Computed values

1. (110) BaTiO3/BaZrO3 perovskite SL, 2 and 2 cation planes in turn, stress-free, space group Pma2, pseudocubic axes a ≤ b: PBEsol on r2SCAN+rVV10 geometries (remark: not checked against measurements) a-axis Born effective charge averaged over the Ba atoms 2.74 e, average Born effective charge of Ba along the b axis 2.74 e, mean Born effective charge Z*_cc of Ba 2.82 e, a-axis Born effective charge averaged over the Ti atoms 6.32 e, average Born effective charge of Ti along the b axis 6.32 e, mean Born effective charge Z*_cc of Ti 4.97 e